DFT results

compound & symmetry & system & theory & average volume per atom [Å³/atom] \\
\hline
Al2Zr & P6/mmm, no. 191 & uniaxial strain ∥ [1-100]: -1.5% & DFT-HSE06 & 17.8 \\